{"compound": "reaction MoO2(acac)2* + H* → MoO2(acac)* + Hacac* on Mo(321)", "system": "Hacac: acetylacetone (enol), acac: acetylacetonate", "method": "optB88-vdW//rev-vdW-DF2", "remark": "the same calculation in rev-vdW-DF2 missed its lab check; a lower path, on which other bonds change too, may exist; the barrier may be far too high, as the path may not begin at the reactant's lowest pose; only an estimate, as no saddle converged", "reaction barrier referenced to the separately adsorbed reactants [eV]": 1.91}
{"compound": "reaction Ti(CH3CH(CH3)O)* + H* → Ti* + CH3CH(CH3)OH* on Si/Ti-terminated Ti5Si3(0001)", "method": "RPBE//rev-vdW-DF2", "remark": "the program warned about an electronic state; the saddle is only one stage's, and another may be higher; DFT didn't follow the whole path", "reaction barrier referenced to the separately adsorbed reactants [eV]": 2.46}
{"compound": "the reaction Rh(EtCp)(cod)* + O* → Rh(cyclo[CH2CH2CHCHCH2CHCHCH])(EtCp)* + OH* on Rh(100)", "system": "cod: 1,5-cyclooctadiene", "method": "r2SCAN+rVV10//rev-vdW-DF2", "remark": "the same calculation in rev-vdW-DF2 missed its lab check; an adsorbed state has a lower form, perhaps behind a barrier; a lower path, on which other bonds change too, may exist", "reaction barrier referenced to the separately adsorbed reactants [eV]": 1.58}
{"compound": "reaction IrF6* + Si* → IrF5* + SiF* on Ir(211) precovered with 3.7 Si per nm²", "system": "supercell area of 1.09 nm²", "method": "rev-vdW-DF2", "remark": "this method missed its lab check on clean surfaces' barriers; it may split as it lands; only an estimate, as no saddle converged", "reaction barrier referenced to the separately adsorbed reactants [eV]": 0.54}
{"compound": "Al(CH3)2Cl* + RuCl4* → Al(CH3)2Cl2* + RuCl3* on RuAl(110) (Al/Ru termination)", "method": "r2SCAN+rVV10//rev-vdW-DF2", "remark": "the same calculation in rev-vdW-DF2 missed its lab check; the energy of spin polarization is rev-vdW-DF2's; close to its periodic image, so may depend on the cell's size; only an estimate, as no saddle converged; the slab's lower magnetic state isn't used; further bonds break past the saddle", "reaction barrier referenced to the separately adsorbed reactants [eV]": 1.48}
{"compound": "the reaction Al(N(CH3)2)3* + CuCl* → Al(N(CH3)2)3Cl* + Cu* on Al/Cu-terminated η2-CuAl(001) (axes b < c < a)", "method": "r2SCAN+rVV10//rev-vdW-DF2", "remark": "the same calculation in rev-vdW-DF2 missed its lab check", "reaction barrier referenced to the separately adsorbed reactants [eV]": 1.22}